Relaxed structures from a DFT study of Ge on Ga's site in GaAl3P4 (P-43m)

They can include metastable forms and reference structures, such as a clean host or a free molecule. Learned potentials proposed many of the starting structures, and made any amorphous part.

A periodic cell (Al18Ga5GeP24, charge +1), relaxed in r2SCAN:
48
Lattice="-5.4726 -5.4726 5.4726 -5.4726 5.4726 5.4726 -5.4726 0 -10.9453" pbc="T T T"
Al -8.215 0.032 -8.201
P -6.844 1.378 -6.832
Al -8.195 -2.728 -5.499
Ga -5.476 -0.001 -5.458
Al -8.199 2.739 -5.446
P -9.582 -4.112 -4.117
P -6.85 -1.378 -4.101
P -9.573 1.364 -4.107
Al -10.965 -2.73 -2.73
Al -8.204 -0.001 -2.735
Al -2.746 -0.022 -2.746
Al -10.912 2.739 -2.736
Al -5.472 2.731 -2.734
P -6.844 -4.102 -1.383
P -9.567 -1.382 -1.382
P -4.117 -1.361 -1.369
P -12.303 1.379 -1.384
P -6.843 1.368 -1.368
P -9.577 4.112 -1.361
Al -8.206 -2.745 -0.003
Ga -10.929 0.001 -0.016
Ga -5.486 0.001 0.008
Al -8.206 2.735 -0.002
P -9.572 -4.102 1.375
P -12.297 -1.362 1.362
P -6.847 -1.381 1.375
P -1.362 -1.354 1.357
P -9.573 1.368 1.362
P -4.112 1.379 1.376
P -6.837 4.114 1.357
Al -5.451 -2.729 2.724
Al -13.669 -0.025 2.74
Al -8.21 -0.001 2.728
Al -10.943 2.731 2.728
Al -5.501 2.74 2.729
P -6.832 -4.112 4.112
P -9.567 -1.376 4.095
P -4.098 -1.366 4.096
P -6.842 1.365 4.1
Al -8.216 2.738 5.438
Ge -5.472 -5.469 5.472
Al -8.22 -2.728 5.492
Ga -10.941 0 5.452
Ga -5.471 0.007 5.468
P -6.843 -1.366 6.841
P -9.571 1.378 6.827
Al -8.2 0.03 8.193
P -9.582 -1.353 9.581

A periodic cell (Al18Ga5GeP24, charge -1), relaxed in r2SCAN with forces of up to 0.15 eV/Å left:
48
Lattice="-5.4726 -5.4726 5.4726 -5.4726 5.4726 5.4726 -5.4726 0 -10.9453" pbc="T T T"
P -6.831 1.362 -6.847
Al -8.202 -2.721 -5.484
Ga -5.47 -0.012 -5.487
Al -8.192 2.726 -5.48
P -9.529 -4.04 -4.054
P -12.305 -1.355 -4.111
P -6.837 -1.362 -4.107
P -9.568 1.379 -4.105
Al -10.948 -2.724 -2.731
Al -5.479 -2.736 -2.739
Al -13.669 0.013 -2.746
Al -8.207 -0.003 -2.741
Al -2.742 0.004 -2.745
Al -10.946 2.73 -2.73
P -6.837 -4.102 -1.359
P -9.572 -1.359 -1.369
P -4.102 -1.375 -1.384
P -12.311 1.373 -1.364
P -6.838 1.361 -1.375
P -9.566 4.098 -1.371
Al -8.209 -2.728 -0.002
Ge -16.408 0.006 -0.008
Ga -10.949 -0.01 0.004
Ga -5.464 -0.01 -0.009
Al -8.208 2.73 -0.001
P -9.58 -4.105 1.352
P -12.317 -1.373 1.38
P -6.844 -1.36 1.365
P -9.579 1.362 1.372
P -4.101 1.372 1.357
P -6.849 4.1 1.368
Al -10.939 -2.737 2.734
Al -5.47 -2.726 2.728
Al -13.677 0.006 2.742
Al -8.21 -0.004 2.737
Al -2.74 0.012 2.734
Al -5.467 2.728 2.721
P -6.891 -4.046 4.057
P -9.583 -1.361 4.103
P -4.105 -1.356 4.098
P -6.847 1.378 4.097
Al -8.214 -2.72 5.477
Ga -10.949 -0.01 5.479
Ga -5.469 0.024 5.467
Al -8.222 2.726 5.473
P -9.585 1.362 6.842
P -6.889 4.051 6.885
P -9.514 -1.43 9.512

A periodic cell (Al18Ga5GeP24, atomic moments summing to 0.4 μB), relaxed in r2SCAN with forces of up to 0.17 eV/Å left:
48
Lattice="-5.4726 -5.4726 5.4726 -5.4726 5.4726 5.4726 -5.4726 0 -10.9453" pbc="T T T"
P -6.837 1.368 -6.837
Al -8.202 -2.729 -5.495
Ga -5.47 -0.007 -5.469
Al -8.196 2.734 -5.462
P -9.564 -4.085 -4.093
P -6.848 -1.37 -4.107
P -9.568 1.37 -4.106
Al -10.961 -2.73 -2.735
Al -5.477 -2.736 -2.743
Al -8.205 -0.003 -2.735
Al -2.744 -0.012 -2.744
Al -10.926 2.735 -2.734
P -6.843 -4.1 -1.373
P -9.574 -1.373 -1.379
P -4.112 -1.368 -1.375
P -12.305 1.376 -1.376
P -6.838 1.367 -1.373
P -9.572 4.107 -1.366
Al -8.207 -2.732 -0.003
Ga -10.937 -0.004 -0.007
Ga -5.477 -0.005 0.001
Al -8.207 2.733 -0.003
P -9.571 -4.101 1.366
P -12.304 -1.367 1.37
P -6.843 -1.373 1.376
P -9.577 1.368 1.367
P -4.111 1.375 1.37
P -6.843 4.108 1.361
Al -10.938 -2.737 2.737
Al -5.455 -2.731 2.729
Al -13.673 -0.011 2.738
Al -8.212 -0.002 2.73
Al -2.738 0.024 2.736
Al -5.488 2.735 2.728
P -6.855 -4.085 4.09
P -9.568 -1.37 4.101
P -4.099 -1.357 4.097
P -6.846 1.37 4.099
Ge -5.47 -5.466 5.468
Al -8.215 -2.728 5.489
Ga -10.946 -0.006 5.461
Ga -5.47 0.018 5.468
Al -8.218 2.733 5.456
P -6.84 -1.357 6.839
P -9.579 1.368 6.83
P -6.853 4.089 6.853
Al -8.202 0.024 8.2
P -9.557 -1.385 9.555

A periodic cell (Al18Ga5GeP24, charge -1), relaxed in r2SCAN with forces of up to 0.13 eV/Å left:
48
Lattice="-5.4726 -5.4726 5.4726 -5.4726 5.4726 5.4726 -5.4726 0 -10.9453" pbc="T T T"
P -6.876 -1.406 -9.494
Al -8.202 0.034 -8.183
P -9.545 -1.363 -6.83
P -6.827 1.398 -6.827
Ga -10.943 -0.022 -5.47
Ga -5.475 0.002 -5.479
Al -8.237 -2.763 -5.401
Al -8.18 2.746 -5.433
P -9.629 -4.133 -4.15
P -12.302 -1.362 -4.069
P -6.835 -1.355 -4.095
P -9.569 1.37 -4.097
Al -10.874 -2.76 -2.756
Al -5.476 -2.728 -2.734
Al -13.659 0.035 -2.726
Al -8.196 0.01 -2.727
Al -2.739 0.007 -2.737
Al -10.913 2.74 -2.707
P -6.839 -4.089 -1.363
P -14.971 -1.404 -1.398
P -9.56 -1.353 -1.359
P -4.116 -1.364 -1.367
P -6.838 1.386 -1.363
P -9.55 4.125 -1.368
P -12.303 1.394 -1.345
Al -8.207 -2.73 0.006
Ga -10.946 -0.002 0.004
Ga -5.476 -0.003 -0.009
Al -8.209 2.75 0.003
P -9.585 -4.099 1.361
P -6.832 -1.367 1.372
P -12.309 -1.341 1.406
P -9.571 1.372 1.374
P -4.106 1.356 1.363
P -6.836 4.111 1.356
Al -10.936 -2.725 2.739
Al -5.438 -2.712 2.739
Al -8.2 -0.006 2.741
Al -13.722 0.088 2.703
Al -5.471 2.735 2.735
P -6.877 -4.022 4.071
P -9.569 -1.365 4.114
P -6.831 1.344 4.109
Ge -6.21 4.729 4.74
Al -8.209 -2.711 5.511
Ga -10.954 -0.001 5.464
Al -8.207 2.733 5.472
P -9.585 1.359 6.839

A periodic cell (Al36Ga11GeP48, charge +1), relaxed in r2SCAN:
96
Lattice="5.4726 10.9453 5.4726 5.4726 5.4726 -10.9453 -5.4726 10.9453 -5.4726" pbc="T T T"
Al 0.031 13.674 -13.67
P 1.371 15.051 -12.303
Al 2.726 8.224 -10.918
Ga -0.001 10.952 -10.942
Al 2.743 13.68 -10.935
Ga 0.001 16.421 -10.936
Al 2.735 19.153 -10.941
P 4.106 9.586 -9.577
P 1.369 12.317 -9.572
P -1.368 15.051 -9.575
P 4.103 15.056 -9.574
P 1.371 17.79 -9.573
P 4.102 20.523 -9.576
Al 2.726 5.501 -8.197
Al -0.003 8.217 -8.202
Al 5.449 8.222 -8.198
Al 2.734 10.949 -8.203
Al -2.725 10.973 -8.219
Al 0.006 13.689 -8.208
Al 5.467 13.68 -8.214
Al 2.733 16.418 -8.204
Al 0.002 19.155 -8.207
Al 5.468 19.153 -8.208
Al 2.735 21.887 -8.212
P 4.1 23.27 -6.856
P 4.103 6.847 -6.837
P 1.37 9.578 -6.841
P 6.844 9.57 -6.846
P -1.365 12.319 -6.842
P 4.103 12.32 -6.844
P 1.369 15.051 -6.835
P 6.832 15.053 -6.842
P 4.098 17.793 -6.843
P 1.369 20.524 -6.841
P 6.843 20.517 -6.841
Al 2.743 2.744 -5.475
Ga 0.003 5.479 -5.473
Al 2.737 8.217 -5.466
Ga 0.009 10.949 -5.471
Ga 5.473 10.949 -5.476
Al -2.724 13.696 -5.496
Al 2.737 13.682 -5.47
Al 8.199 13.674 -5.502
Ga -0.004 16.421 -5.472
Ga 5.462 16.423 -5.473
Al 2.729 19.154 -5.473
Al -2.725 8.201 -5.441
P 1.373 6.845 -4.103
P -1.359 9.578 -4.102
P 4.111 9.579 -4.103
P -4.109 12.309 -4.11
P 1.372 12.317 -4.101
P 6.854 12.324 -4.106
P -1.373 15.044 -4.1
P 4.104 15.052 -4.104
P 9.583 15.058 -4.11
P 1.365 17.796 -4.09
P 6.836 17.792 -4.102
P 4.093 20.522 -4.1
Al 0.026 2.751 -2.746
Al -2.729 5.468 -2.729
Al 2.742 5.477 -2.738
Al 0.009 8.207 -2.73
Al -2.724 10.917 -2.723
Al 2.74 10.945 -2.739
Al 0.004 13.68 -2.737
Al 5.471 13.682 -2.742
Al 2.733 16.414 -2.737
Al -0.03 19.148 -2.745
P 1.368 4.113 -1.367
P -1.372 6.848 -1.371
P 4.101 6.847 -1.37
P 1.371 9.583 -1.37
P -1.378 12.321 -1.377
P 4.102 12.32 -1.374
P 1.369 15.05 -1.37
P 6.845 15.049 -1.379
P -1.373 17.78 -1.373
P 4.089 17.797 -1.372
P 1.362 20.531 -1.361
Ge 0.001 0 0.002
Ga 0 5.486 0.001
Al 2.731 8.208 -0.006
Ga -0.001 10.944 -0.001
Ga 5.473 10.95 -0.01
Al 2.736 13.681 -0.003
Ga -0.001 16.41 0
P 1.371 6.846 1.371
P 4.103 9.581 1.359
P 1.375 12.319 1.376
P 6.842 12.32 1.363
P 4.103 15.045 1.37
P 1.371 17.778 1.372
Al 2.729 5.466 2.73
Al 2.725 10.919 2.725
P 4.109 12.312 4.11

A periodic cell (Al36Ga11GeP48, charge -1), relaxed in r2SCAN:
96
Lattice="5.4726 10.9453 5.4726 5.4726 5.4726 -10.9453 -5.4726 10.9453 -5.4726" pbc="T T T"
P 1.361 15.061 -12.328
Al 2.727 13.688 -10.954
Ga -0.006 16.429 -10.953
Al 2.748 8.21 -10.94
Al 2.735 19.16 -10.947
P 4.099 9.594 -9.575
P 1.37 12.318 -9.587
P 4.102 15.047 -9.58
P -1.37 15.057 -9.584
P 1.371 17.795 -9.574
P 4.106 20.527 -9.577
Al 2.697 5.485 -8.183
Al 5.467 8.232 -8.205
Al -2.711 10.956 -8.247
Al 2.73 10.952 -8.211
Al 0.006 13.683 -8.225
Al 5.472 13.683 -8.205
Al 2.741 16.418 -8.213
Al 5.483 19.158 -8.21
Al 2.74 21.892 -8.204
Al 5.448 24.621 -8.192
P -1.374 12.335 -6.857
P 1.377 15.044 -6.858
P 6.865 20.516 -6.851
P 4.088 6.861 -6.846
P 1.362 9.584 -6.844
P 6.838 9.585 -6.84
P 4.102 12.314 -6.839
P 6.841 15.054 -6.841
P 4.101 17.798 -6.845
P 1.37 20.527 -6.839
P 4.11 23.248 -6.83
Al 2.721 8.211 -5.466
Ga 5.468 10.933 -5.456
Ga -0.009 10.956 -5.48
Al -2.735 13.703 -5.479
Al 2.74 13.685 -5.473
Al 8.177 13.671 -5.452
Ga 0.017 16.407 -5.477
Ga 5.475 16.426 -5.467
Al 2.741 19.166 -5.46
Ga 5.489 21.871 -5.483
P 1.36 6.845 -4.103
P -1.382 9.591 -4.111
P 4.087 9.573 -4.095
P 1.369 12.322 -4.103
P 6.828 12.303 -4.094
P -4.073 12.398 -4.073
P -1.368 15.056 -4.11
P 4.107 15.053 -4.102
P 1.381 17.775 -4.118
P 6.834 17.807 -4.097
P 4.115 20.538 -4.114
P 9.455 14.998 -4.006
Al 0.02 19.142 -2.77
Al 0.005 2.735 -2.725
Al 2.736 5.48 -2.742
Al -0.009 8.215 -2.747
Al 5.471 8.213 -2.732
Al 2.732 10.946 -2.732
Al -2.742 10.965 -2.741
Al -0.002 13.689 -2.737
Al 5.488 13.693 -2.731
Al -2.733 16.416 -2.734
Al 2.742 16.419 -2.733
Al 5.456 19.161 -2.733
P 1.466 20.468 -1.492
P 1.371 4.121 -1.377
P 4.107 6.841 -1.37
P -1.377 6.85 -1.378
P 1.365 9.574 -1.371
P -1.367 12.319 -1.367
P 4.101 12.325 -1.373
P 1.37 15.054 -1.366
P 6.832 15.066 -1.356
P -1.374 17.815 -1.374
P 4.117 17.775 -1.363
Ga -0.001 5.478 -0.002
Al 2.739 8.209 0
Ga 0.002 10.94 0.002
Ga 5.478 10.954 0.004
Al 2.737 13.685 0.01
Al 8.212 13.688 -0.016
Ga -0.001 16.435 -0.001
Ga 5.462 16.397 0.018
Al 2.755 19.15 -0.026
Ge 0.03 21.81 0.031
P 1.371 6.845 1.372
P 4.105 9.579 1.366
P 1.372 12.308 1.37
P 6.85 12.333 1.361
P 4.095 15.042 1.394
P 1.368 17.818 1.366
Al 2.746 10.946 2.744
Al 2.729 16.421 2.729
P 4.097 12.338 4.098

A periodic cell (Al36Ga11GeP48, atomic moments summing to 0.4 μB), relaxed in r2SCAN:
96
Lattice="5.4726 10.9453 5.4726 5.4726 5.4726 -10.9453 -5.4726 10.9453 -5.4726" pbc="T T T"
Al 2.735 10.945 -13.681
Al 0 13.675 -13.665
Al 2.74 16.412 -13.677
P 1.364 15.055 -12.314
P 4.099 17.792 -12.317
Al 2.736 8.217 -10.927
Al 2.735 13.684 -10.944
Ga -0.003 16.427 -10.943
Ga 5.472 16.415 -10.944
Al 2.735 19.159 -10.944
Ga 5.471 21.895 -10.945
Ge 5.481 27.335 -10.935
P 4.102 9.591 -9.575
P 1.369 12.318 -9.58
P -1.371 15.055 -9.579
P 4.101 15.053 -9.576
P 1.371 17.794 -9.573
P 4.104 20.525 -9.574
Al 2.714 5.488 -8.191
Al -0.01 8.217 -8.204
Al 5.457 8.224 -8.203
Al -2.72 10.961 -8.229
Al 2.732 10.953 -8.206
Al 0.006 13.687 -8.217
Al 5.469 13.682 -8.21
Al 2.736 16.419 -8.207
Al 5.478 19.157 -8.208
Al 2.737 21.891 -8.207
P -1.369 12.326 -6.851
P 4.094 6.853 -6.841
P 1.365 9.583 -6.842
P 6.84 9.577 -6.844
P 4.103 12.318 -6.841
P 1.372 15.048 -6.845
P 6.836 15.052 -6.84
P 4.101 17.797 -6.845
P 1.37 20.524 -6.839
P 6.855 20.517 -6.844
P 4.103 23.259 -6.84
Al 2.739 2.744 -5.481
Al -2.721 8.203 -5.471
Al 2.728 8.215 -5.466
Ga 5.47 10.942 -5.468
Ga 0 10.955 -5.475
Al -2.732 13.696 -5.487
Al 2.739 13.684 -5.471
Al 8.19 13.675 -5.472
Ga 0.005 16.415 -5.474
Ga 5.468 16.424 -5.47
Al 2.737 19.16 -5.465
Ga 5.479 21.884 -5.476
P 1.365 6.845 -4.103
P -1.369 9.584 -4.107
P 4.1 9.577 -4.1
P 1.37 12.322 -4.1
P 6.84 12.314 -4.099
P -4.09 12.352 -4.089
P -1.372 15.05 -4.106
P 9.523 15.03 -4.057
P 4.106 15.052 -4.101
P 1.372 17.787 -4.105
P 6.835 17.797 -4.098
P 4.104 20.532 -4.105
Al -0.001 19.148 -2.755
Al 0.017 2.744 -2.735
Al 2.738 5.48 -2.739
Al 0 8.212 -2.737
Al 5.472 8.212 -2.732
Al 2.737 10.946 -2.736
Al -0.001 13.686 -2.736
Al 5.479 13.687 -2.734
Al -2.736 16.415 -2.735
Al 2.737 16.418 -2.735
P 1.37 4.118 -1.37
P -1.375 6.85 -1.374
P 4.104 6.845 -1.369
P 1.368 9.58 -1.371
P 4.1 12.323 -1.371
P 1.37 15.052 -1.368
P 6.838 15.059 -1.366
P -1.372 17.801 -1.371
P 4.104 17.786 -1.368
P 1.414 20.502 -1.421
Ga -0.001 5.483 -0.001
Al 2.734 8.209 -0.002
Ga 5.474 10.951 -0.004
Al 2.736 13.684 0.006
Ga 5.467 16.411 0.01
P 1.372 6.845 1.373
P 4.105 9.579 1.363
P 1.373 12.312 1.373
P 6.846 12.324 1.363
P 4.099 15.044 1.384
P 1.368 17.799 1.368
Al 2.734 10.93 2.734
P 4.096 12.332 4.097

A periodic cell (Al18Ga5GeP24, charge +1), relaxed in HSE06:
48
Lattice="-5.4726 -5.4726 5.4726 -5.4726 5.4726 5.4726 -5.4726 0 -10.9453" pbc="T T T"
Al -8.215 0.032 -8.201
P -6.844 1.378 -6.832
Al -8.195 -2.728 -5.499
Ga -5.476 -0.001 -5.458
Al -8.199 2.739 -5.446
P -9.582 -4.112 -4.117
P -6.85 -1.378 -4.101
P -9.573 1.364 -4.107
Al -10.965 -2.73 -2.73
Al -8.204 -0.001 -2.735
Al -2.746 -0.022 -2.746
Al -10.912 2.739 -2.736
Al -5.472 2.731 -2.734
P -6.844 -4.102 -1.383
P -9.567 -1.382 -1.382
P -4.117 -1.361 -1.369
P -12.303 1.379 -1.384
P -6.843 1.368 -1.368
P -9.577 4.112 -1.361
Al -8.206 -2.745 -0.003
Ga -10.929 0.001 -0.016
Ga -5.486 0.001 0.008
Al -8.206 2.735 -0.002
P -9.572 -4.102 1.375
P -12.297 -1.362 1.362
P -6.847 -1.381 1.375
P -1.362 -1.354 1.357
P -9.573 1.368 1.362
P -4.112 1.379 1.376
P -6.837 4.114 1.357
Al -5.451 -2.729 2.724
Al -13.669 -0.025 2.74
Al -8.21 -0.001 2.728
Al -10.943 2.731 2.728
Al -5.501 2.74 2.729
P -6.832 -4.112 4.112
P -9.567 -1.376 4.095
P -4.098 -1.366 4.096
P -6.842 1.365 4.1
Al -8.216 2.738 5.438
Ge -5.472 -5.469 5.472
Al -8.22 -2.728 5.492
Ga -10.941 0 5.452
Ga -5.471 0.007 5.468
P -6.843 -1.366 6.841
P -9.571 1.378 6.827
Al -8.2 0.03 8.193
P -9.582 -1.353 9.581

A periodic cell (Al18Ga5GeP24, charge -1), relaxed in HSE06:
48
Lattice="-5.4726 -5.4726 5.4726 -5.4726 5.4726 5.4726 -5.4726 0 -10.9453" pbc="T T T"
P -6.83 1.35 -6.844
Al -8.208 -2.729 -5.484
Ga -5.459 -0.008 -5.483
Al -8.19 2.724 -5.483
P -6.843 -1.36 -4.117
P -9.564 1.375 -4.105
P -12.359 4.04 -4.057
P -9.528 -4.039 -4.045
Al -10.958 -2.728 -2.734
Al -5.487 -2.729 -2.741
Al -13.675 0.008 -2.737
Al -8.207 -0.004 -2.739
Al -2.742 0.008 -2.744
Al -10.944 2.725 -2.728
P -6.841 -4.094 -1.357
P -9.585 -1.359 -1.375
P -4.102 -1.377 -1.385
P -12.307 1.368 -1.362
P -6.836 1.369 -1.384
P -9.564 4.097 -1.373
Al -8.209 -2.714 -0.003
Ga -10.947 -0.006 0.012
Ga -5.471 -0.011 -0.017
Al -8.206 2.73 -0.002
P -9.571 -4.094 1.353
P -12.318 -1.374 1.38
P -6.835 -1.363 1.375
P -9.58 1.373 1.378
P -4.112 1.364 1.354
P -6.851 4.1 1.368
Al -10.932 -2.729 2.734
Al -5.459 -2.731 2.731
Al -13.675 0.009 2.743
Al -8.211 -0.001 2.734
Al -2.735 0.009 2.724
Al -5.47 2.727 2.72
P -6.896 -4.038 4.049
P -4.045 4.034 4.041
P -9.573 -1.36 4.11
P -4.098 -1.35 4.097
P -6.848 1.376 4.097
Ge -5.467 -5.461 5.464
Al -8.212 -2.727 5.483
Ga -10.953 -0.009 5.476
Ga -5.468 0.021 5.466
Al -8.222 2.725 5.475
P -6.836 -1.348 6.835
P -9.583 1.353 6.837

A periodic cell (Al18Ga5GeP24, net moment 1 μB), relaxed in HSE06:
48
Lattice="-5.4726 -5.4726 5.4726 -5.4726 5.4726 5.4726 -5.4726 0 -10.9453" pbc="T T T"
P -6.839 1.371 -6.841
Al -8.203 -2.724 -5.491
Ga -5.472 -0.001 -5.471
Al -8.199 2.733 -5.465
P -9.56 -4.082 -4.091
P -12.313 -1.358 -4.102
P -6.843 -1.374 -4.105
P -9.572 1.372 -4.107
Al -2.74 -0.009 -2.75
Al -10.955 -2.727 -2.733
Al -8.203 0.002 -2.743
Al -10.934 2.735 -2.736
Al -5.475 2.737 -2.738
P -6.844 -4.095 -1.379
P -9.567 -1.369 -1.382
P -4.105 -1.364 -1.375
P -12.308 1.379 -1.373
P -6.841 1.367 -1.371
P -9.577 4.104 -1.366
Al -8.209 -2.734 -0.004
Ga -10.94 -0.004 -0.009
Ga -5.476 -0.004 0.001
Al -8.206 2.738 -0.003
P -9.574 -4.097 1.368
P -12.313 -1.364 1.369
P -6.851 -1.37 1.374
P -9.575 1.368 1.362
P -4.104 1.378 1.364
P -6.835 4.108 1.359
Al -5.463 -2.727 2.725
Al -13.678 -0.008 2.741
Al -8.213 0.003 2.735
Al -2.738 0.021 2.734
Al -10.94 2.738 2.73
Al -5.481 2.734 2.725
P -6.857 -4.085 4.085
P -9.572 -1.374 4.096
P -4.099 -1.359 4.091
P -6.843 1.372 4.098
Ge -5.471 -5.466 5.468
Al -8.211 -2.724 5.482
Ga -10.944 0.001 5.458
Ga -5.471 0.01 5.466
Al -8.22 2.73 5.456
P -9.58 1.369 6.835
P -6.859 4.086 6.85
Al -8.202 0.022 8.201
P -9.556 -1.385 9.556

A periodic cell (Al18Ga5GeP24, charge +1), relaxed in DD-RSH-CAM:
48
Lattice="-5.4726 -5.4726 5.4726 -5.4726 5.4726 5.4726 -5.4726 0 -10.9453" pbc="T T T"
P -6.849 1.383 -6.838
Al -8.199 -2.728 -5.499
Ga -5.473 -0.001 -5.464
Al -8.202 2.738 -5.447
P -9.587 -4.115 -4.121
P -6.853 -1.381 -4.102
P -9.569 1.369 -4.101
Al -10.963 -2.728 -2.73
Al -8.204 -0.002 -2.736
Al -2.744 -0.023 -2.745
Al -10.916 2.74 -2.737
Al -5.469 2.731 -2.734
P -6.848 -4.1 -1.384
P -9.566 -1.383 -1.384
P -4.11 -1.37 -1.375
P -12.308 1.383 -1.385
P -6.846 1.372 -1.372
P -9.572 4.107 -1.371
Al -8.209 -2.744 -0.003
Ga -10.932 -0.001 -0.011
Ga -5.482 -0.002 0.004
Al -8.208 2.735 -0.004
P -9.566 -4.101 1.38
P -12.306 -1.369 1.369
P -6.849 -1.385 1.378
P -1.356 -1.346 1.354
P -9.568 1.372 1.366
P -4.108 1.383 1.381
P -6.842 4.106 1.363
Al -5.451 -2.73 2.724
Al -13.67 -0.02 2.739
Al -8.211 -0.003 2.729
Al -2.742 0.033 2.743
Al -10.946 2.731 2.726
Al -5.5 2.74 2.731
P -6.831 -4.113 4.114
P -9.561 -1.382 4.095
P -4.094 -1.368 4.09
P -6.846 1.368 4.096
Al -8.211 2.741 5.441
Ge -5.471 -5.468 5.466
Al -8.217 -2.728 5.495
Ga -10.94 -0.002 5.455
Ga -5.471 0.006 5.469
P -6.849 -1.367 6.85
P -9.565 1.384 6.83
Al -8.202 0.034 8.196
P -9.583 -1.351 9.584

A periodic cell (Al18Ga5GeP24, charge -1), relaxed in DD-RSH-CAM:
48
Lattice="-5.4726 -5.4726 5.4726 -5.4726 5.4726 5.4726 -5.4726 0 -10.9453" pbc="T T T"
P -6.833 1.354 -6.844
Al -8.211 -2.732 -5.486
Ga -5.46 -0.009 -5.479
Al -8.192 2.725 -5.481
P -9.535 -4.047 -4.05
P -6.851 -1.365 -4.115
P -9.562 1.377 -4.102
P -12.351 4.049 -4.065
Al -10.962 -2.732 -2.737
Al -5.487 -2.727 -2.741
Al -13.677 0.012 -2.736
Al -8.206 -0.004 -2.738
Al -2.74 0.004 -2.743
Al -10.942 2.727 -2.731
P -6.846 -4.091 -1.363
P -9.583 -1.365 -1.382
P -4.1 -1.379 -1.385
P -12.308 1.373 -1.366
P -6.837 1.372 -1.385
P -9.564 4.096 -1.374
Al -8.209 -2.714 -0.003
Ga -10.945 -0.007 0.009
Ga -5.473 -0.013 -0.013
Al -8.206 2.732 -0.003
P -9.566 -4.092 1.358
P -12.319 -1.376 1.381
P -6.838 -1.369 1.382
P -9.579 1.376 1.378
P -4.111 1.368 1.359
P -6.851 4.099 1.37
Al -10.932 -2.728 2.734
Al -5.456 -2.735 2.734
Al -13.676 0.006 2.742
Al -8.212 -0.001 2.733
Al -2.732 0.013 2.721
Al -5.472 2.729 2.723
P -4.051 4.041 4.048
P -6.891 -4.046 4.056
P -9.566 -1.366 4.107
P -4.093 -1.351 4.092
P -6.851 1.377 4.095
Ge -5.466 -5.458 5.463
Al -8.21 -2.73 5.486
Ga -10.952 -0.009 5.471
Ga -5.467 0.022 5.466
Al -8.219 2.727 5.473
P -6.841 -1.349 6.839
P -9.579 1.357 6.837

A periodic cell (Al18Ga5GeP24, net moment 1 μB), relaxed in DD-RSH-CAM:
48
Lattice="-5.4726 -5.4726 5.4726 -5.4726 5.4726 5.4726 -5.4726 0 -10.9453" pbc="T T T"
P -6.842 1.376 -6.841
Al -8.206 -2.727 -5.495
Ga -5.474 -0.002 -5.466
Al -8.202 2.736 -5.463
P -9.567 -4.092 -4.099
P -12.317 -1.361 -4.097
P -6.85 -1.381 -4.1
P -9.569 1.374 -4.103
Al -10.958 -2.732 -2.735
Al -8.202 0.002 -2.742
Al -2.739 -0.014 -2.749
Al -10.932 2.739 -2.74
Al -5.477 2.738 -2.737
P -6.848 -4.092 -1.387
P -9.562 -1.377 -1.389
P -4.104 -1.365 -1.375
P -12.311 1.385 -1.38
P -6.844 1.369 -1.371
P -9.577 4.102 -1.368
Al -8.209 -2.735 -0.005
Ga -10.939 -0.006 -0.014
Ga -5.478 -0.005 0.007
Al -8.206 2.741 -0.002
P -9.569 -4.094 1.376
P -12.314 -1.366 1.369
P -6.857 -1.377 1.382
P -1.378 -1.375 1.367
P -9.572 1.369 1.361
P -4.102 1.384 1.371
P -6.835 4.107 1.361
Al -5.46 -2.731 2.728
Al -13.68 -0.013 2.74
Al -8.215 0.003 2.734
Al -2.735 0.027 2.732
Al -10.938 2.738 2.729
Al -5.483 2.737 2.729
P -6.851 -4.095 4.093
P -9.565 -1.381 4.092
P -4.094 -1.361 4.085
P -6.847 1.375 4.094
Ge -5.47 -5.46 5.469
Al -8.208 -2.727 5.486
Ga -10.941 0 5.453
Ga -5.47 0.013 5.466
Al -8.218 2.732 5.454
P -9.576 1.375 6.835
Al -8.204 0.027 8.202
P -9.564 -1.373 9.565
